First-principles data

1. AgPb3Br6Cl2 [C2/m, No. 12]: r2SCAN+rVV10 formation enthalpy -0.89 eV per atom
2. intermetallic La4MgGa2 [R-3m, No. 166]: r2SCAN formation enthalpy -0.40 eV per atom
3. intermetallic YCu6Au6 [Immm, No. 71]: r2SCAN formation enthalpy -0.27 eV per atom
4. intermetallic HfNi12Al3 [P4/mmm, No. 123]: r2SCAN formation enthalpy -0.44 eV per atom
5. NpO2Cl2 [Pnma]: r2SCAN+U formation enthalpy -2.28 eV per atom
6. palladium chromium telluride PdCrTe4 [C2/m, No. 12]: r2SCAN+rVV10 formation enthalpy -0.34 eV per atom
7. NaGd2TaO6 [P21/c]: r2SCAN formation enthalpy -3.31 eV per atom
8. intermetallic HoCd3 [Cmcm, No. 63]: r2SCAN formation enthalpy -0.32 eV per atom